According to DFT-PBEsol, BaSrCaFeO5 in Imm2, No. 44 has a cell parameter a of 3.773 Å, a unit cell dimension b of 5.776 Å, a unit cell dimension c of 11.16 Å, a ρ of 5.472 g/cc, an average distance from each atom to its closest neighbor of 2.110 Å and a shortest Ba–neighbor distance in the first coordination shell of 2.790 Å.